Calculated properties

Calculations on monoclinic Ba<sub>4</sub>PdBi intermetallic (C2/c) with r²SCAN yield a nearest neighbours (Ba–Pd) of 3.14 Å and a nearest neighbours (Ba–Bi) of 3.59 Å.
With r²SCAN, we obtain for trigonal U<sub>2</sub>PH<sub>2</sub>S (P-3m1) a nearest neighbours (U–H) of 2.22 Å, a nearest neighbours (H–S) of 2.88 Å and a nearest neighbours (U–P) of 2.88 Å.
With r2SCAN+rVV10, we obtain for monoclinic C<sub>14</sub>H<sub>7</sub>N<sub>3</sub>O<sub>6</sub> (P2/c) a nearest neighbours (C–H) of 1.08 Å, a nearest neighbours (C–O) of 1.21 Å, a nearest neighbours (O–N) of 1.22 Å, a nearest neighbours (C–C) of 1.38 Å and a nearest neighbours (C–N) of 1.40 Å.
Calculations on orthorhombic Sr<sub>3</sub>Mg<sub>4</sub>Si<sub>4</sub> (strontium magnesium silicide) (Immm) with r²SCAN yield a nearest neighbours (Si–Si) of 2.49 Å, a nearest neighbours (Mg–Si) of 2.78 Å and a nearest neighbours (Sr–Si) of 3.20 Å.
Calculations on NdNi2Ge2 (I4/mmm) with r²SCAN yield a nearest neighbours (Ni–Ge) of 2.36 Å and a nearest neighbours (Nd–Ge) of 3.19 Å.
With r²SCAN, we obtain for monoclinic Ba<sub>3</sub>ZnIn intermetallic (P2<sub>1</sub>/c) a nearest neighbours (In–In) of 2.97 Å, a nearest neighbours (Zn–In) of 3.38 Å, a nearest neighbours (Ba–Zn) of 3.42 Å and a nearest neighbours (Ba–In) of 3.49 Å.
Calculations on orthorhombic La<sub>3</sub>Au intermetallic (Pnma) with r²SCAN yield a nearest neighbours (La–Au) of 3.08 Å.
Calculations on monoclinic La<sub>2</sub>CuRhO<sub>6</sub> (lanthanum copper rhodium oxide) (P2<sub>1</sub>/m) with r2SCAN+U yield a nearest neighbours (Cu–O) of 1.94 Å, a nearest neighbours (Rh–O) of 1.99 Å and a nearest neighbours (La–O) of 2.37 Å.
With r²SCAN, we obtain for CdRhTeO6 (P-31c) a nearest neighbours (Te–O) of 1.94 Å, a nearest neighbours (Rh–O) of 1.99 Å and a nearest neighbours (Cd–O) of 2.32 Å.
Calculations on tetragonal MgInVO<sub>4</sub> (magnesium indium vanadium oxide) (P4<sub>1</sub>22) with r2SCAN+U yield a nearest neighbours (V–O) of 2.00 Å, a nearest neighbours (In–O) of 2.06 Å and a nearest neighbours (Mg–O) of 2.07 Å.
With r2SCAN+rVV10, we obtain for Cs6OTe2 (Fm-3m) a nearest neighbours (Cs–O) of 2.77 Å and a nearest neighbours (Cs–Te) of 4.03 Å.
Calculations on Sr2HgO2Br2 (C2/m) with r²SCAN yield a nearest neighbours (Hg–O) of 2.00 Å, a nearest neighbours (Sr–O) of 2.43 Å and a nearest neighbours (Hg–Br) of 3.32 Å.
Calculations on monoclinic C<sub>12</sub>H<sub>8</sub>B<sub>2</sub>I<sub>2</sub> (C2/m) with r2SCAN+rVV10 yield a nearest neighbours (C–H) of 1.08 Å, a nearest neighbours (C–C) of 1.39 Å, a nearest neighbours (C–B) of 1.54 Å and a nearest neighbours (B–I) of 2.18 Å.
With r²SCAN, we obtain for orthorhombic Zr<sub>2</sub>AlSi<sub>2</sub> (zirconium aluminum silicide) (Immm) a nearest neighbours (Si–Si) of 2.38 Å, a nearest neighbours (Al–Si) of 2.52 Å and a nearest neighbours (Zr–Si) of 2.81 Å.
With r²SCAN, we obtain for Ca2ZrRuO6 (P21/c) a nearest neighbours (Ru–O) of 1.99 Å, a nearest neighbours (Zr–O) of 2.08 Å and a nearest neighbours (Ca–O) of 2.34 Å.
With r²SCAN, we obtain for Mo2Pd5Pt5 (C2/m) a nearest neighbours (Mo–Pt) of 2.69 Å, a nearest neighbours (Pt–Pt) of 2.69 Å, a nearest neighbours (Mo–Pd) of 2.73 Å and a nearest neighbours (Pd–Pt) of 2.73 Å.
With r²SCAN, we obtain for Fe5ZnGa2 (I4/mmm) a nearest neighbours (Fe–Fe) of 2.58 Å, a nearest neighbours (Fe–Ga) of 2.58 Å and a nearest neighbours (Zn–Ga) of 2.58 Å.
With r²SCAN, we obtain for tetragonal La<sub>5</sub>AgAl<sub>2</sub> intermetallic (I4/mcm) a nearest neighbours (Al–Al) of 2.60 Å, a nearest neighbours (La–Al) of 3.22 Å and a nearest neighbours (La–Ag) of 3.35 Å.
With r²SCAN, we obtain for tetragonal Sc<sub>2</sub>RuAg<sub>2</sub> intermetallic (I4/mmm) a nearest neighbours (Sc–Ru) of 2.79 Å and a nearest neighbours (Ag–Ag) of 2.83 Å.
Calculations on orthorhombic BaCd<sub>2</sub>As<sub>2</sub>S<sub>6</sub> (Cmce) with r2SCAN+rVV10 yield a nearest neighbours (As–S) of 2.25 Å, a nearest neighbours (Cd–S) of 2.57 Å and a nearest neighbours (Ba–S) of 3.26 Å.
With r2SCAN+rVV10, we obtain for Ag2GaCl6 (C2/c) a nearest neighbours (Ga–Cl) of 2.16 Å and a nearest neighbours (Ag–Cl) of 2.53 Å.
With r2SCAN+rVV10, we obtain for orthorhombic Ba<sub>2</sub>AuZrS<sub>5</sub> (barium gold zirconium sulfide) (Cmc2<sub>1</sub>) a nearest neighbours (Au–S) of 2.33 Å, a nearest neighbours (Zr–S) of 2.47 Å and a nearest neighbours (Ba–S) of 3.07 Å.
Calculations on Pm6CoCl10 (P-1) with r2SCAN+rVV10 yield a nearest neighbours (Pm–Co) of 2.58 Å and a nearest neighbours (Pm–Cl) of 2.71 Å.
Calculations on hexagonal Mn<sub>3</sub>FeO<sub>8</sub> (manganese iron oxide) (P6<sub>3</sub>mc) with r2SCAN+U yield a nearest neighbours (Mn–O) of 1.89 Å and a nearest neighbours (Fe–O) of 1.92 Å.
With r2SCAN+rVV10, we obtain for rhombohedral Rb<sub>4</sub>CePu<sub>3</sub>S<sub>8</sub> (rubidium cerium plutonium sulfide) (R-3m) a nearest neighbours (Pu–S) of 2.82 Å, a nearest neighbours (Ce–S) of 2.86 Å and a nearest neighbours (Rb–S) of 3.32 Å.
With r²SCAN, we obtain for rhombohedral Fe<sub>3</sub>Co<sub>3</sub>Si<sub>2</sub> (iron cobalt silicide) (R3m) a nearest neighbours (Co–Si) of 2.40 Å, a nearest neighbours (Fe–Co) of 2.40 Å, a nearest neighbours (Fe–Fe) of 2.40 Å and a nearest neighbours (Fe–Si) of 2.40 Å.
Calculations on triclinic Cu<sub>3</sub>(P<sub>2</sub>O<sub>7</sub>)<sub>2</sub> (P-1) with r²SCAN yield a nearest neighbours (P–O) of 1.49 Å and a nearest neighbours (Cu–O) of 1.83 Å.
Calculations on trigonal AcInPuO<sub>6</sub> (actinium indium plutonium oxide) (P-31c) with r2SCAN+U yield a nearest neighbours (Pu–O) of 2.07 Å, a nearest neighbours (In–O) of 2.18 Å and a nearest neighbours (Ac–O) of 2.54 Å.
Calculations on GeBSe4 (I41/a) with r2SCAN+rVV10 yield a nearest neighbours (B–Se) of 2.08 Å and a nearest neighbours (Ge–Se) of 2.36 Å.
With r²SCAN, we obtain for tetragonal Ca<sub>2</sub>MnPd<sub>3</sub>Ge<sub>4</sub> (calcium manganese palladium germanide) (P-4m2) a nearest neighbours (Pd–Ge) of 2.50 Å, a nearest neighbours (Mn–Ge) of 2.54 Å and a nearest neighbours (Ca–Ge) of 3.23 Å.
Calculations on C16H24N6O6S2 (P-1) with r2SCAN+rVV10 yield a nearest neighbours (H–N) of 1.01 Å, a nearest neighbours (C–H) of 1.08 Å, a nearest neighbours (C–N) of 1.33 Å, a nearest neighbours (C–C) of 1.38 Å and a nearest neighbours (O–S) of 1.46 Å.
Calculations on La3SiTe2 (Fddd) with r2SCAN+rVV10 yield a nearest neighbours (La–Si) of 3.05 Å and a nearest neighbours (La–Te) of 3.21 Å.